DFT results

Q: What does r2SCAN+rVV10 give for Se2S (P1)?
A: The effective electron mass at 12° to the a direction is 0.23 m_0, the electron effective mass in a direction tilted 11 degrees from the c axis is 0.46 m_0 and the effective mass of electrons (2° from the normal to the a–c plane) is 2.3 m_0.

Q: What does DFT-r2SCAN give for ZnIr2Zr3 (Pmma)?
A: The interband imaginary permittivity ε″ at 0.5 eV is 39, the interband imaginary permittivity ε″ at 0.75 eV is 32, the interband imaginary permittivity ε″ at 1 eV is 33, the interband imaginary permittivity ε″ at 1.25 eV is 35, the interband imaginary permittivity ε″ at 1.5 eV is 35 and the interband imaginary permittivity ε″ at 2 eV is 26.